Simulation summary

Tl₄SnS₄ (No. 10), (102) surface / r²SCAN+rVV10 / specific surface energy: 0.23 J/m^2
CrIrSi₂ (No. 14) / r2SCAN meta-GGA / V/N: 13.7 Å3/atom
YRuGaSb₃ (No. 139) / r²SCAN+rVV10 / V/N: 22.9 Å3/atom
Nb4Cr3Cu3 (P-3m1) / r2SCAN meta-GGA / formation energy: 0.07 eV/atom